Rb$_2$HfBr$_4$I$_2$ (space group C2/m, #12)
functional: DFT-r2SCAN
polycrystalline shear modulus in the Voigt-Reuss-Hill approximation: 3.42 GPa
Young's modulus (Voigt–Reuss–Hill average): 9.24 GPa
ν$_H$: 0.351
longitudinal sound velocity v$_l$ (polycrystalline): 1.829 km/s
v$_t$ (polycrystal): 0.875 km/s

K$_2$NaTa$_3$O$_9$ (space group P$\bar{3}$m1, #164)
functional: MACE-MPA-0 (machine-learned potential)
polycrystalline shear modulus in the Voigt-Reuss-Hill approximation: 109.1 GPa
Young's modulus (Voigt–Reuss–Hill average): 271.9 GPa
elastic stiffness c11: 318.0 GPa
elastic stiffness c12: 98.39 GPa
elastic stiffness c13: 120.7 GPa
elastic stiffness c33: 294.6 GPa

NaSnAs (space group P63mc)
functional: rev-vdW-DF2
polycrystalline shear modulus in the Voigt-Reuss-Hill approximation: 16.99 GPa
Young's modulus (Voigt–Reuss–Hill average): 42.46 GPa
elastic stiffness c11: 64.33 GPa
elastic stiffness c12: 14.75 GPa
elastic stiffness c13: 17.72 GPa

Ag2GeSe2Te (space group Cmc21)
functional: DFT-PBEsol
polycrystalline shear modulus in the Voigt-Reuss-Hill approximation: 14.57 GPa
Young's modulus (Voigt–Reuss–Hill average): 40.00 GPa
ν$_H$: 0.372
longitudinal sound velocity v$_l$ (polycrystalline): 3.470 km/s
v$_t$ (polycrystal): 1.565 km/s
elastic-constant Debye temperature T$_D$: 175.8 K

CaZn$_4$ (space group I4/mmm, #139)
functional: PET-MAD-S 1.6 (machine-learned potential)
remark: doubtful: it relaxed to a cell whose proportions differ from the given one's by over 8%
polycrystalline shear modulus in the Voigt-Reuss-Hill approximation: 25.21 GPa
Young's modulus (Voigt–Reuss–Hill average): 65.83 GPa
elastic stiffness c11: 97.15 GPa
elastic stiffness c12: 24.02 GPa
elastic stiffness c13: 47.66 GPa
elastic stiffness c33: 74.84 GPa

Ge$_5$Si$_7$ (space group P3m1, #156)
functional: PET-OMAD-S (machine-learned potential)
polycrystalline shear modulus in the Voigt-Reuss-Hill approximation: 46.27 GPa
Young's modulus (Voigt–Reuss–Hill average): 116.0 GPa
elastic stiffness c11: 148.0 GPa
elastic stiffness c12: 48.18 GPa
elastic stiffness c13: 39.74 GPa
elastic stiffness c33: 155.2 GPa

CdNbPt2 (space group P4/mmm)
functional: PET-OMAD-S (machine-learned potential)
polycrystalline shear modulus in the Voigt-Reuss-Hill approximation: 60.67 GPa
Young's modulus (Voigt–Reuss–Hill average): 162.0 GPa
elastic stiffness c11: 244.8 GPa
elastic stiffness c12: 103.8 GPa
elastic stiffness c13: 137.7 GPa
elastic stiffness c33: 227.4 GPa

BaMn$_2$NAs (space group I4mm, #107)
functional: SevenNet-0 (machine-learned potential)
polycrystalline shear modulus in the Voigt-Reuss-Hill approximation: 25.98 GPa
Young's modulus (Voigt–Reuss–Hill average): 70.13 GPa
elastic stiffness c11: 154.4 GPa
elastic stiffness c12: 51.36 GPa
elastic stiffness c13: 47.50 GPa
elastic stiffness c33: 108.8 GPa

IrRh$_3$Cu (space group Cm, #8)
functional: PET-OMat-S (machine-learned potential)
polycrystalline shear modulus in the Voigt-Reuss-Hill approximation: 116.1 GPa
Young's modulus (Voigt–Reuss–Hill average): 299.3 GPa
highest Γ-point phonon frequency of the simulation cell: 216.3 cm^-1
ν$_H$: 0.289
longitudinal sound velocity v$_l$ (polycrystalline): 5.353 km/s
v$_t$ (polycrystal): 2.918 km/s

BaCuGe (space group P6$_3$/mmc, #194)
functional: PET-MAD-S 1.6 (machine-learned potential)
polycrystalline shear modulus in the Voigt-Reuss-Hill approximation: 22.03 GPa
Young's modulus (Voigt–Reuss–Hill average): 57.67 GPa
elastic stiffness c11: 77.55 GPa
elastic stiffness c12: 41.41 GPa
elastic stiffness c13: 34.28 GPa
elastic stiffness c33: 77.59 GPa

Sc$_2$YGaN$_4$ (space group C2/m, #12)
functional: PET-OMat-S (machine-learned potential)
polycrystalline shear modulus in the Voigt-Reuss-Hill approximation: 103.0 GPa
Young's modulus (Voigt–Reuss–Hill average): 258.2 GPa
ν$_H$: 0.253
longitudinal sound velocity v$_l$ (polycrystalline): 7.699 km/s
v$_t$ (polycrystal): 4.427 km/s
elastic-constant Debye temperature T$_D$: 638.9 K

Cd$_4$ZnSe$_2$Te$_3$ (space group R3m, #160)
functional: DFT-PBEsol
polycrystalline shear modulus in the Voigt-Reuss-Hill approximation: 14.91 GPa
Young's modulus (Voigt–Reuss–Hill average): 40.32 GPa
elastic stiffness c11: 66.57 GPa
elastic stiffness c12: 34.40 GPa
elastic stiffness c13: 32.14 GPa
elastic stiffness c33: 78.37 GPa

RhAlF$_6$ (space group R$\bar{3}$, #148)
functional: DFT-PBEsol
polycrystalline shear modulus in the Voigt-Reuss-Hill approximation: 47.09 GPa
Young's modulus (Voigt–Reuss–Hill average): 107.1 GPa
elastic stiffness c11: 98.81 GPa
elastic stiffness c12: -9.08 GPa
elastic stiffness c13: 43.00 GPa

Pb$_2$CdSe$_2$Te (space group P3m1, #156)
functional: DFT (LDA)
polycrystalline shear modulus in the Voigt-Reuss-Hill approximation: 24.84 GPa
Young's modulus (Voigt–Reuss–Hill average): 65.45 GPa
elastic stiffness c11: 93.61 GPa
elastic stiffness c12: 41.67 GPa
elastic stiffness c13: 47.02 GPa
elastic stiffness c33: 79.89 GPa

TaTiN$_2$ (space group Pmc2$_1$, #26)
functional: PET-OMAD-S (machine-learned potential)
polycrystalline shear modulus in the Voigt-Reuss-Hill approximation: 52.35 GPa
Young's modulus (Voigt–Reuss–Hill average): 145.5 GPa
ν$_H$: 0.390
longitudinal sound velocity v$_l$ (polycrystalline): 5.794 km/s
v$_t$ (polycrystal): 2.465 km/s
elastic-constant Debye temperature T$_D$: 358.6 K

MgZn$_2$WN$_4$ (space group I$\bar{4}$2m, #121)
functional: DFT-PBEsol
polycrystalline shear modulus in the Voigt-Reuss-Hill approximation: 62.52 GPa
Young's modulus (Voigt–Reuss–Hill average): 164.8 GPa
elastic stiffness c11: 215.2 GPa
elastic stiffness c12: 121.1 GPa
elastic stiffness c13: 123.5 GPa

AlN (space group P42/mnm)
functional: DFT-PBEsol
polycrystalline shear modulus in the Voigt-Reuss-Hill approximation: 96.45 GPa
Young's modulus (Voigt–Reuss–Hill average): 247.5 GPa
E − E$_{WZ}$: 38.81 meV/atom
ν$_H$: 0.283
theoretical Vickers hardness (H$_v$, empirical model): 14.56 GPa
measured: AlN (P63mc): shear modulus 137 GPa (ceramic, 298 K, hot-pressed), Young's modulus 345 GPa (298 K), Poisson's ratio 0.24 (ceramic, 298 K, hot-pressed), Knoop hardness 11.77 GPa (ceramic, 100 g load)

Al$_4$P$_3$Bi (space group R3m, #160)
functional: PET-MAD-S 1.6 (machine-learned potential)
polycrystalline shear modulus in the Voigt-Reuss-Hill approximation: 36.57 GPa
Young's modulus (Voigt–Reuss–Hill average): 93.28 GPa
elastic stiffness c11: 121.2 GPa
elastic stiffness c12: 46.35 GPa
elastic stiffness c13: 36.64 GPa
elastic stiffness c33: 141.7 GPa

Th2As2Se (space group P-3m1)
functional: DFT-r2SCAN
polycrystalline shear modulus in the Voigt-Reuss-Hill approximation: 19.43 GPa
Young's modulus (Voigt–Reuss–Hill average): 53.84 GPa
elastic stiffness c11: 109.5 GPa
elastic stiffness c12: 71.77 GPa
elastic stiffness c13: 72.19 GPa

Lu2ZrO5 (space group C2/c)
functional: DFT-PBEsol
polycrystalline shear modulus in the Voigt-Reuss-Hill approximation: 64.50 GPa
Young's modulus (Voigt–Reuss–Hill average): 171.0 GPa
ν$_H$: 0.326
longitudinal sound velocity v$_l$ (polycrystalline): 5.585 km/s
v$_t$ (polycrystal): 2.840 km/s

Ca$_2$ThTeS$_3$ (space group Amm2, #38)
functional: SevenNet-0 (machine-learned potential)
polycrystalline shear modulus in the Voigt-Reuss-Hill approximation: 17.64 GPa
Young's modulus (Voigt–Reuss–Hill average): 44.91 GPa
highest Γ-point phonon frequency of the simulation cell: 255.6 cm^-1
enthalpy of mixing ΔH$_{mix}$ from the Cmmm end members Ca$_2$ThTe$_4$ and Ca$_2$ThS$_4$: 17.18 meV/atom
ν$_H$: 0.273
longitudinal sound velocity v$_l$ (polycrystalline): 3.599 km/s

Co$_2$Si$_2$Ge (space group P$\bar{3}$m1, #164)
functional: SevenNet-0 (machine-learned potential)
polycrystalline shear modulus in the Voigt-Reuss-Hill approximation: 28.97 GPa
Young's modulus (Voigt–Reuss–Hill average): 81.24 GPa
elastic stiffness c11: 185.2 GPa
elastic stiffness c12: 126.4 GPa
elastic stiffness c13: 102.3 GPa
elastic stiffness c33: 209.7 GPa

YRhSe (space group F$\bar{4}$3m, #216)
functional: DFT-PBEsol
polycrystalline shear modulus in the Voigt-Reuss-Hill approximation: 38.55 GPa
Young's modulus (Voigt–Reuss–Hill average): 103.7 GPa
elastic stiffness c11: 162.2 GPa
elastic stiffness c12: 86.01 GPa
elastic stiffness c44: 38.86 GPa
ν$_H$: 0.345

CaYB$_4$ (space group P6/mmm, #191)
functional: PET-OMat-S (machine-learned potential)
polycrystalline shear modulus in the Voigt-Reuss-Hill approximation: 109.5 GPa
Young's modulus (Voigt–Reuss–Hill average): 252.6 GPa
elastic stiffness c11: 278.4 GPa
elastic stiffness c12: 59.37 GPa
elastic stiffness c13: 32.89 GPa
elastic stiffness c33: 288.3 GPa